Calculated properties

## orthorhombic iron diarsenide (010) on top of tetragonal CsAgO (101), lattice match 3
r2SCAN+rVV10 with HSE06 band edges results
barrier height for holes going from FeAs2 to CsAgO: 0.00437 eV
barrier height for electrons going from CsAgO to FeAs2: -1.41 eV

## orthorhombic calcium titanate (100) on top of tetragonal magnesium fluoride (100), lattice match 2
r2SCAN+rVV10 with HSE06 band edges results
barrier height for holes going from CaTiO3 to MgF2: 2.20 eV
barrier height for electrons going from MgF2 to CaTiO3: -3.51 eV

## orthorhombic sodium pentasulfide (110) on top of cubic indium antimonide (110)
r2SCAN+rVV10 with HSE06 band edges results
barrier height for holes going from Na2S5 to InSb: -1.65 eV
barrier height for electrons going from InSb to Na2S5: 1.04 eV

## tetragonal SrAu2O4 (110) on top of tetragonal zinc silicon arsenide (110)
r2SCAN+rVV10 with HSE06 band edges results
barrier height for holes going from SrAu2O4 to ZnSiAs2: -1.03 eV
barrier height for electrons going from ZnSiAs2 to SrAu2O4: 0.400 eV

## orthorhombic SrCaSi (001) on top of rhombohedral alumina (01-12), lattice match 3
r2SCAN+rVV10 with HSE06 band edges results
barrier height for holes going from SrCaSi to Al2O3: 5.06 eV
barrier height for electrons going from Al2O3 to SrCaSi: -2.30 eV

## Ia-3 Y2O3(110) on Pnma GdAlO3(001)
r2SCAN+rVV10 with HSE06 band edges results
remark: 4f levels left out
barrier height for holes going from Y2O3 to GdAlO3: 0.0846 eV
barrier height for electrons going from GdAlO3 to Y2O3: -1.07 eV

## tetragonal Na2HgO2 (001) on top of tetragonal tin dioxide (100)
r2SCAN+rVV10 with HSE06 band edges results
barrier height for holes going from Na2HgO2 to SnO2: 2.49 eV
barrier height for electrons going from SnO2 to Na2HgO2: 2.43 eV

## cubic aluminum phosphide (110) on top of cubic lithium hydride (100)
r2SCAN+rVV10 with HSE06 band edges results
barrier height for holes going from AlP to LiH: 1.03 eV
barrier height for electrons going from LiH to AlP: -0.669 eV